DFT results

Th2N2S (P-3m1, No. 164) by DFT (r2SCAN) -> bulk modulus 130 GPa
ZnBe2O3 (Imm2, No. 44) by DFT (r2SCAN) -> bulk modulus 194 GPa
ordered K0.875Na0.125ScCl2F2 (Fmm2, No. 42) by DFT (r2SCAN) -> bulk modulus 23 GPa
ordered ScZr0.5Ti0.5N2 (I4/mmm, No. 139) by DFT (r2SCAN) -> bulk modulus 244 GPa
GaGe14VO32 (Cmmm, No. 65) by r2SCAN+rVV10 -> bulk modulus 255 GPa
KSc2F7 (Cmmm, No. 65) by DFT (r2SCAN) -> bulk modulus 82 GPa
BeCo2O4 (Pnma, No. 62) by DFT (r2SCAN) -> bulk modulus 255 GPa
ScOF (Fdd2) by DFT (r2SCAN) -> bulk modulus 157 GPa
SrPd5 (P6/mmm, No. 191) by DFT (r2SCAN) -> bulk modulus 121 GPa
Nd4N2Se3 (C2/m, No. 12) by DFT (r2SCAN) -> bulk modulus 64 GPa
LaLuO3 (R3c, No. 161) by DFT (r2SCAN) -> bulk modulus 131 GPa
Hf8P9Se7 (P4mm) by r2SCAN+rVV10 -> bulk modulus 114 GPa
ZnSc2Al2O7 (R3m, No. 160) by DFT (r2SCAN) -> bulk modulus 200 GPa
SrYAsS (R3m) by DFT (r2SCAN) -> bulk modulus 63 GPa
SrPbO2F2 (P-4m2, No. 115) by DFT (r2SCAN) -> bulk modulus 88 GPa
delafossite CuCoO2 (R-3m, No. 166) by DFT (r2SCAN) -> bulk modulus 206 GPa